Computed values

| Formula | Symmetry | System | Theory | Remark | Substitutional energy [eV] |
|---|---|---|---|---|---|
| SbAsS3 | #62 | bromine replacing sulfur (2-fold site), 1/24 substitution | LDA | doubtful: it includes the strain energy of another functional's geometry | 0.8 |
| dinickel silicide | #189 | indium replacing silicon (11-fold site), 1/9 substitution | r2SCAN | - | 1.9 |
| Te2SeO7 | - | vanadium replacing tellurium in a sheet, 1/8 substitution | PBEsol | - | -3.2 |
| ZrSnS2Se2 | #164 | antimony replacing tin, 1/4 substitution | r2SCAN+rVV10 | doubtful: it includes the strain energy of another functional's geometry | 1.2 |
| AlB2N3 | Pm | S substituting for N (site 4 of 6), 1 in 36 | rev-vdW-DF2 | doubtful: it includes the strain energy of another functional's geometry | 4.3 |
| Sr2PdSn3 | #69 | lithium replacing palladium, 1/4 substitution | LDA | - | 0.3 |
| CaGe2O5 | #2 | rhenium replacing germanium (site 1 of 3), 1/8 substitution | LDA | doubtful: it includes the strain energy of another functional's geometry | 2.0 |
| copper germanium sulphide | #44 | antimony replacing sulfur (next to 3 Cu and 1 Ge), 1/15 substitution | HSE06 | - | 2.4 |